DFT results

- CrGeO3 (space group No. 51), NSP calculation: MS-PBEl (remark: doubtful: it includes the strain energy of another functional's geometry) ΔE vs. ferromagnetic start 1609 meV per Cr atom
- BaLi4P2 (space group No. 65): rev-vdW-DF2 mean atomic volume 21 Å3/atom
- TaCo3 (space group P63/mmc): GGA-PBEsol density of electronic states g(E) within roughly 0.2 eV on either side of the Fermi level 0.908 states/eV per atom
- Y3PdCd2 (space group P-3m1): MACE-MPA-0 (machine-learned potential) lowest optical-branch frequency at the BZ center (negative for an imaginary mode) 29.99 1/cm
- Pd2AuTl (space group No. 225): PET-MAD-S 1.6 (machine-learned potential) mean atomic volume 17 Å3/atom
- MnFe2B4 (space group Immm): HSE density of electronic states g(E) within roughly 0.2 eV on either side of the Fermi level 0.269 states/eV per atom, DOS spin polarization near EF -20.34 %, maximum spin magnetic moment on a single atom 2.811 μB
- HfZr3SnO10 (space group No. 160): GGA-PBEsol electron band mass 2.04 m₀
- Al5PAs3Sb (space group No. 44), cell parameters taken from Ga5PAs3Sb: r²SCAN (remark: doubtful) directionally averaged hole effective mass (harmonic mean) 0.301 m₀
- rosiaite (PbSb2O6): r2SCAN0 theoretical Eg (direct) 4.797 eV
- Sc2Nb2Fe2SiGe3 (space group No. 8), +1.5% biaxial strain parallel to (100), zero out-of-plane strain: r²SCAN density of electronic states g(E) within roughly 0.2 eV on either side of the Fermi level 0.654 states/eV per atom, strain energy 7.302 meV/atom, half-trace of the in-plane stress tensor (compression negative) 4.726 GPa
- Sr3Ta2O8 (space group No. 166), -1% uniaxial strain parallel to [1-100]: HSE06@PBE (remark: doubtful: the cells may differ in a second way, such as a distortion that only some of them made, so their differences needn't come from the stated change) theoretical Eg (direct) 5.747 eV
- Cu3AsS4 (space group Fmm2): OFR2 density of electronic states g(E) within roughly 0.4 eV on either side of the Fermi level 0.212 states/eV per atom
- HfRhGa (space group No. 189): HSE E_form -1.0 eV per atom
- Ag2Fe2TiSe6 (space group P-31m): MACE-MPA-0 (machine-learned potential) (remark: doubtful: it relaxed to a cell whose proportions differ from the given one's by over 8%) lowest optical-branch frequency at the BZ center (negative for an imaginary mode) -43.32 1/cm
- Cu2CdGeSe2Te2 (space group No. 1), P1-type order, 50% pairs of dissimilar atoms: PET-MAD-S 1.6 (machine-learned potential) S-wave velocity of the polycrystalline material 1.679 km/s, θD from elastic constants 189.6 K
- AgAlGeO4 (space group No. 82), I-4-type order, 100% pairs of dissimilar atoms: HSE mean atomic volume 15 Å3/atom
- Cr2CdC (space group No. 160), cell parameters taken from Cr2AlC: GGA-PBEsol θD from elastic constants 603.6 K
- AgCuSe6 (space group No. 12), (100) biaxial strain, ε = +1%: r2SCAN+rVV10 longest center-to-vertex distance in the Ag coordination polyhedron 2.629 angstrom, εzz (z normal to the (100) plane) -1.029 %
- Tl4MnSnF12 (space group No. 166), (0001) biaxial strain, ε = +1%: GGA-PBEsol (remark: doubtful) electron band mass 7.91 m₀
- SrPbGe2O6 (space group No. 225), -0.75% uniaxial strain parallel to [111]: r²SCAN theoretical Eg (direct) 0.751 eV
- Sc3Ga2Al2N7 (space group No. 160), +2.4% [11-20] uniaxial strain, lateral dimensions fixed: r2SCAN+D3(BJ)-ATM (remark: doubtful) electron band mass 0.44 m₀
- thortveitite-type In2Si2O7: HSE theoretical VBM–CBM gap 4.7 eV
- RbCdInCl6 (space group No. 149): GGA-PBEsol lowest optical-branch frequency at the BZ center (negative for an imaginary mode) 44.08 1/cm, mean electronic dielectric constant ε∞ 2.828, long-wavelength refractive index n∞ averaged over polarisation directions 1.682, linear birefringence (e-ray index minus o-ray index) -0.120
- Pb2GeSiP4 (space group I-4): LDA density of electronic states g(E) within roughly 0.2 eV on either side of the Fermi level 0.028 states/eV per atom
- Mn3FeCo12 (space group Im-3m), on the lattice of Mn3FeIr12: N12 density of electronic states g(E) within roughly 0.4 eV on either side of the Fermi level 1.612 states/eV per atom, DOS spin polarization near EF -59.85 %, maximum spin magnetic moment on a single atom 3.330 μB
- Sn3MgO4 (space group No. 38): DD-r2SCANH theoretical VBM–CBM gap 1.9 eV
- TiCo2Al5 (space group No. 139): GGA-PBEsol incompressibility 136 GPa
- HfCr3C2N2 (space group No. 12): rMS-RPBEl (remark: doubtful: it includes the strain energy of another functional's geometry) E_form -0.2 eV per atom
- ZrMoWO8 (space group No. 8), pressurized to 3 GPa: GW (G0W0@PBE) theoretical Eg (direct) 4.733 eV
- MoAu2 (space group No. 71): HSE theoretical VBM–CBM gap 0.0 eV
- hexagonal Ti3Sn, (0001) biaxial strain, ε = -1%: r²SCAN unit-cell edge length a 5.832 angstrom, unit-cell parameter c 4.782 angstrom, density 6.185 g cm⁻³, ⟨dNN⟩ 2.894 angstrom, shortest bond length from Ti to its first coordination sphere 2.887 angstrom, longest center-to-vertex distance in the Ti coordination polyhedron 2.945 angstrom; vs experiment: unstrained Ti3Sn (D0_19, Ni3Sn type, P63/mmc): a = 5.916, c = 4.764 Å; unstrained Ti3Sn (P63/mmc): density 6 g/cm³
- Zr4FeNiSb2 (space group No. 6), cell parameters taken from Zr4FeNiAs2: HSE density of electronic states g(E) within roughly 0.2 eV on either side of the Fermi level 0.520 states/eV per atom